| compound | space group | case | theory | DOS within ~0.4 eV of EF [states/eV per atom] |
|---|---|---|---|---|
| tetragonal La₂Ni₃P₄ | P-4m2 | cobalt dopant on a nickel site (site 3 of 3), 1 of 12 replaced | r²SCAN | 0.431 |
| 1T-NbS₂ | - | selenium dopant on a sulfur site, Se doping level: 12.5% | rVV10 | 0.559 |